Simulation summary

| formula | symmetry | system | functional | remark | result | experimental value |
|---|---|---|---|---|---|---|
| BaSi6N8 | No. 44 | +0.5% biaxial strain in the (100) plane | r2SCAN | - | cell volume per atom 12.1 Å^3/atom | - |
| CaCdLi10 | P6/mmm | - | PET-OMAD-S (machine-learned potential) | - | cell volume per atom 21.6 Å^3/atom | - |
| Zr3Si3N8 | No. 166 | - | PET-MAD-S 1.6 (machine-learned potential) | - | ΔHf -1.15 eV per atom | - |
| MnFePdNi | No. 47 | - | PBEsol | - | N(E) within ~0.2 eV of EF 1.006 states/eV per atom; degree of spin polarisation around EF -56.68 %; largest local spin magnetic moment μ_spin 3.429 Bohr magnetons | - |
| InGa3O6 | Cm | at 3 GPa | PBEsol | doubtful | hole effective mass mh* harmonically averaged over directions 0.838 mₑ | - |
| β-SbO2 | C2/c | +1.6% uniaxial strain along [001], other dimensions held | PBEsol | - | me* 0.80 mₑ | - |
| SnGeSi14 | No. 111 | - | PBEsol | doubtful: the gap is so narrow that the bands may be inverted | me* 0.26 mₑ | - |
| Ti5Te4 | No. 87 | at 8 GPa | PBE | - | (V − V0)/V0 -8.812 % | - |
| TaReS2Se2 | No. 187 | - | PBE+D3(BJ) | - | unit cell dimension a 3.332 Å; cell parameter along the c axis 12.05 Å; density ρ 8.443 g/cm³; average distance from each atom to its closest neighbor 2.490 Å | - |
| chalcopyrite CdGeAs2 | I-42d | - | PBE0@PBE | doubtful: the gap is so narrow that the bands may be crossed or inverted | calculated energy gap 0.06 eV | band gap = 0.53 eV |
| GaAlN2 | No. 156 | P3m1 order with 50% unlike pairs | PBE | - | energy relative to the P3m1 ordering with 25% unlike pairs 1.130 meV atom⁻¹ | - |
| CdSnO3 | No. 12 | +2.4% biaxial strain in the (100) plane, other dimensions held | PBEsol | - | hole effective mass mh* harmonically averaged over directions 2.622 mₑ; elastic strain energy 7.757 meV atom⁻¹; average in-plane stress (σxx + σyy)/2 (tensile > 0) 3.781 GPa | - |
| HfOS | No. 115 | - | HSE06@PBE | - | calculated direct band gap 3.126 eV | - |
| Si3Sn | P-4m2 | - | r2SCAN | - | cell volume per atom 23.5 Å^3/atom | - |
| Pt7Si4 | No. 44 | at 8 GPa | MACE-MPA-0 (machine-learned potential) | - | cell volume per atom 14.4 Å^3/atom | - |
| Mn3TeO6 | No. 146 | - | PBE | - | largest local spin magnetic moment μ_spin 4.758 Bohr magnetons | - |
| TiTaAl6 | No. 65 | -2% biaxial strain in the (001) plane | EAM (force field) | doubtful: it relaxed to a cell whose proportions differ from the given one's by over 8% | cell volume per atom 16.5 Å^3/atom | - |
| YGa5N6 | No. 12 | - | PET-OMat-S (machine-learned potential) | without LO-TO splitting | highest optical phonon frequency at Γ 648 1/cm | - |
| GeSb2SeTe3 | Imm2 | - | TPSS | doubtful: it includes the strain energy of another functional's geometry | ΔHf -0.05 eV per atom | - |
| LaCuMo2O6 | No. 123 | - | CHGNet 0.3.0 (machine-learned potential) | - | cell volume per atom 13.1 Å^3/atom | - |
| PdFePtNi9 | P4mm | - | MACE-MPA-0 (machine-learned potential) | - | softest optical mode frequency at q = 0 (negative if unstable) 89.29 1/cm | - |
| Sn2GeSi | No. 6 | -2% uniaxial strain along [001] | MACE-MPA-0 (machine-learned potential) | - | elastic strain energy 2.654 meV atom⁻¹; longitudinal stress in uniaxial tension (+) or compression (−) -1.514 GPa | - |
| Ta2Se3S | - | two-dimensional crystal | MS2 | - | N(E) within ~0.2 eV of EF 0.695 states/eV per atom | - |
| Cu2CdTiS4 | I-42m | - | HSEsol | - | calculated direct band gap 1.910 eV | - |